First-principles data

crystal	space group	method	cell volume per atom [Å³ per atom]
Zn₄SrBaO₆	C2/m, monoclinic	DFT-PBEsol	14.0
HfCdF₆	R-3, rhombohedral	MS-B86bl	19.4